Computed values

Task: estimate the GFN1-xTB (tight binding) result for HfPd7 in Fm-3m (at p = 3 GPa).
Answer: vL (polycrystal) 4.079 km/s, transverse acoustic velocity vT in polycrystalline form 1.827 km/s and Debye temperature (elastic) 241.4 K

Task: estimate the hybrid DFT (HSE06) result for AsNpS in P4/nmm ((001) in-plane biaxial strain of +1%) (remark: doubtful: the k-mesh, or the interpolation on it, may be too coarse).
Answer: net spin moment 1.2 μB per atom

Task: estimate the HSE06+D3(BJ) result for BiFS in P63mc (remark: doubtful: it includes the strain energy of another functional's geometry).
Answer: total-energy difference E − E_Pnma 80.28 meV atom⁻¹

Task: estimate the SCAN result for Al6CoCu2Ir in P3m1 (sheared by +6.75% between the [0001] and [1-100] axes).
Answer: electronic DOS in a window of about ±0.2 eV centered on the Fermi energy 0.250 states/eV per atom

Q: What does rVV10 give for C14H10 in P21 (at 2 GPa)?
A: The computed direct band gap is 2.520 eV.

Q: What does PET-MAD-S 1.6 (machine-learned potential) give for BaFGeSc in P4/nmm (remark: without LO-TO splitting)?
A: The highest Γ-point phonon frequency is 269 cm⁻¹.

Task: estimate the LDA+SOC result for Ca2CsKSb2 in P4mm.
Answer: ΔEf -0.9 eV/atom

Task: estimate the DFT (LDA) result for RbSbSr in P63/mmc.
Answer: elastic constant C33 48.57 GPa, elastic constant C44 24.63 GPa, νH 0.218, vL (polycrystal) 3.543 km/s, transverse acoustic velocity vT in polycrystalline form 2.128 km/s and Debye temperature (elastic) 216.1 K

Q: What does MACE-MPA-0 (machine-learned potential) give for Ba2BiO6P in Fm-3m?
A: The atomic volume is 14 Å3/atom.

Task: estimate the LDA (VWN) result for O2SSeTe2 in Pm.
Answer: computed band gap Eg 1.4 eV

Task: estimate the hybrid DFT (HSE06) result for YBiO4 in I41/amd (-2.4% biaxial strain in the (001) plane, other dimensions held).
Answer: computed direct band gap 2.513 eV

Q: What does r2SCAN+rVV10 give for orthorhombic O3PbZr?
A: The average electron effective mass is 0.38 m_0.

Q: What does DFT (r2SCAN) give for Ba4Bi5Sn2 in P2/m?
A: The lattice parameter a is 8.274 Å, the b-axis length is 5.159 Å, the lattice parameter c is 9.914 Å, the theoretical density is 7.219 g/cc, the average nearest-neighbor distance ⟨dNN⟩ is 3.262 Å and the β angle of the conventional unit cell is 95.42 °.

Task: estimate the DD-r2SCANH result for cinnabar (HgS) in P3221 (at 0.5 GPa).
Answer: computed band gap Eg 2.5 eV
Measurements on HgS (hexagonal, P3121) at ambient pressure find a band gap of 2.0 eV (300 K).

Q: What does hybrid DFT (HSE06) give for AgIn3Ir2Y3 in P-62m?
A: The computed band gap Eg is 0.0 eV.

Q: What does PET-OMAD-S (machine-learned potential) give for C2GaNb3 in P63/mmc?
A: The lowest zone-center optical phonon frequency (negative if imaginary) is 63.00 cm⁻¹.